Calculated properties

With DFT (PBEsol), we obtain for CaSn2Te3 in P-3m1 a volume of 31.4 Å³ per atom. With DFT (PBEsol), we obtain for FeNi4Ga3 in P4/mmm a density of 8.910 g/cm³, a mean distance to the nearest neighbour of 2.480 Å, a lattice constant a of 2.718 Å, a lattice constant c of 12.60 Å and a mean distance from the Ga site to its 12 nearest neighbours of 2.564 Å. Calculations on Fe7Pd in Pmmm with DFT (r2SCAN) yield a density of states within about 0.2 eV of the Fermi level of 0.516 states/eV per atom, a spin polarisation near the Fermi level of -50.61 %, a shear modulus (Hill average) of 68.61 GPa, a Young's modulus (Hill average) of 182.6 GPa, a largest spin moment on one atom of 3.112 μB and an orbital moment of the most magnetic element of 0.051 μB. Calculations on Co3Pt2Fe3 in R-3m with EAM (force field) yield an elastic constant C44 of 70.76 GPa, a Poisson's ratio (Hill average) of 0.350, a longitudinal speed of sound in a polycrystal of 5.221 km/s, a transverse speed of sound in a polycrystal of 2.511 km/s and an elastic Debye temperature of 371.5 K. Calculations on MnPd5Si in P4/mmm (+3.6% biaxial strain in the (001) plane) with TPSS yield a density of states within about 0.2 eV of the Fermi level of 0.333 states/eV per atom, a spin polarisation near the Fermi level of 10.96 %, a largest spin moment on one atom of 3.999 μB, an energy relative to the unstrained cell of 23.88 meV/atom and a mean in-plane stress, positive in tension of 6.525 GPa. With optB88-vdW, we obtain for Ge2H12Ga2N2 in P21/c a theoretical band gap of 3.67 eV. With EAM (force field), we obtain for CoAl8 in I4/mmm (remark: doubtful: the cell is unstable against strain in DFT) an elastic constant C44 of 43.50 GPa, a Poisson's ratio (Hill average) of 0.317, a longitudinal speed of sound in a polycrystal of 6.553 km/s, a transverse speed of sound in a polycrystal of 3.389 km/s and an elastic Debye temperature of 448.9 K. With DFT (PBEsol), we obtain for SrCaNI in P63mc a lowest optical phonon at the zone centre (negative if imaginary) of 49.15 cm⁻¹. With DFT (LDA), we obtain for Ca4SnGeSe6 in C2/m a hole mass (harmonic mean over directions) of 0.328 m_e. Calculations on SnMoS2Se2 in C2/m with r2SCAN+rVV10 yield a volume of 22.7 Å³ per atom. Calculations on Ga5N3O3 in Pmm2 with SevenNet-l3i5 (machine-learned potential) yield a volume of 12.9 Å³ per atom. With DFT (r2SCAN), we obtain for Y7Ir2Te2 in Imm2 (+1% equibiaxial strain in (010)) a lattice constant a of 4.006 Å, a lattice constant b of 15.60 Å, a lattice constant c of 9.622 Å, a density of 6.968 g/cm³, a mean distance to the nearest neighbour of 2.959 Å and a shortest distance from Ir to its first shell of neighbours of 2.866 Å. Calculations on ZrNb4Co in P4/mmm with SevenNet-l3i5 (machine-learned potential) yield a lowest optical phonon at the zone centre (negative if imaginary) of 52.05 cm⁻¹. With r2SCAN+rVV10, we obtain for Hf2TiV2Se10 in P-3m1 a formation energy of -1.19 eV per atom. Calculations on GeBi2Sb2Te7 in P-3m1 with r2SCAN+rVV10 yield an electron effective mass of 0.17 electron masses. With PBEsol+DMFT, we obtain for TiMnCoGa in F-43m a largest lasting moment of a d shell in the paramagnet of 1.211 μB, a largest instantaneous moment of a d shell of 2.152 μB and a mass enhancement of the quasiparticles of 1.913. With DFT (PBEsol), we obtain for a two-dimensional (2D) nanosheet of potassium oxide an electron affinity of 1.09 eV. Calculations on PbB2Se4 in I422 with WC yield an electron effective mass of 0.30 electron masses. With LAK, we obtain for NbCo3Si4 in R3 a density of states within about 0.2 eV of the Fermi level of 0.807 states/eV per atom. In experiments on C3Br3N3 (Pmmn), the density is 2.015 g/cm³ (293 K). Calculations on C3Br3N3 in C2/c with rVV10 yield a density of 3.182 g/cm³, a mean distance to the nearest neighbour of 1.526 Å, a lattice constant a of 13.07 Å, a lattice constant b of 7.515 Å, a lattice constant c of 7.737 Å and a β of the conventional cell of 119.2 °. With DFT (r2SCAN), we obtain for CaAlCuS3 in Cmcm a hole mass (harmonic mean over directions) of 1.179 m_e. Calculations on Zr2TiV6Mn3 in Immm (uniaxial strain ε = +0.5% along [001]) with DFT (r2SCAN) yield a lattice constant a of 4.261 Å, a lattice constant b of 8.843 Å, a lattice constant c of 9.052 Å, a density of 6.824 g/cm³, a mean distance to the nearest neighbour of 2.527 Å and a shortest distance from V to its first shell of neighbours of 2.444 Å. In the lab, unstrained ZnS (6H, P63mc) shows a = 3.82, c = 18.71 Å and a density of 4.099 g/cm³. With hybrid DFT (HSE06), we obtain for 6H-zinc sulfide (+2% equibiaxial strain in (10-10)) a lattice constant c of 19.17 Å, a density of 3.965 g/cm³, a mean distance to the nearest neighbour of 2.354 Å, a shortest distance from S to its first shell of neighbours of 2.354 Å, a longest distance from S to its first shell of neighbours of 2.381 Å and a strain normal to the (10-10) plane of -1.560 %. Calculations on Ti2P in Pnma with rev-vdW-DF2 yield a density of states within about 0.4 eV of the Fermi level of 0.799 states/eV per atom.